Compound, System, Method, Electron affinity (EA) [eV]
AgBS2, "thin film exposing the (001) face, approximately 9 Å thick, indexed in the ordered unit cell, with O on the outermost S sites", DFT (PBEsol), 4.40